diamond cubic Si, substitutional Pt next to substitutional Sn, charge -1, spin 1/2, about C1 symmetry, nucleus: Si with 4 Si at 2.31 to 2.36 Å, 3.88 Å from the atom with the most spin / DD-PBE0 on HSE06 geometries (remark: sensitive to the k-mesh; the isotropic part lacks core polarization) / ²⁹Si Fermi contact term -28.6 MHz / anisotropic ²⁹Si hyperfine constant b (A∥ = a + 2b) -2.53 MHz
4H-SiC (space group P63mc), Mg-for-Si substitution next to a Si antisite on the C site, 4H polytype, charge +3, spin 1/2, on the quasi-cubic site of C and the quasi-cubic site of Si, about Cs symmetry, nucleus: Si with 4 C at 1.86 to 1.89 Å, 2.86 Å from the atom with the most spin, mean of 3 alike / HSE06 (remark: the isotropic part lacks core polarization) / ²⁹Si Fermi contact term -21.0 MHz / anisotropic ²⁹Si hyperfine constant b (A∥ = a + 2b) -2.04 MHz